Simulation summary

Calculations on a cadmium-on-boron substitution in BC4CsN4 (C2/c) (1-in-4 replacement) with BEEF-vdW yield a net spin moment of the cell of 1 μB and a largest spin moment on one atom of 0.101 μB.